{"compound": "gaseous W(O)HCl3", "method": "PBE0-D3(BJ)", "electric dipole moment [D]": 0.76, "energy of the highest-lying occupied molecular orbital [eV]": -8.77, "calculated HOMO–LUMO gap [eV]": 4.42, "ZPE correction to the electronic energy [kJ/mol]": 40.6, "molar entropy under standard conditions of pressure, 298 K [J/(mol K)]": 369, "ω of the strongest IR band (harmonic) [cm⁻¹]": 392}
{"compound": "gaseous Hf(OSi(OSiH3)3)Cl3", "method": "ωB97X-D3(BJ)", "dipole moment μ [D]": 1.79}